Simulation summary

Formula  Symmetry  Case  Theory  Energy relative to the Imm2 ordering with 40% unlike pairs [meV per atom]
indium gallium aluminum arsenide (InGa3AlAs5)  C2  C2 atomic arrangement with 40% mixed pairs  MACE-MPA-0 (machine-learned potential)  1.106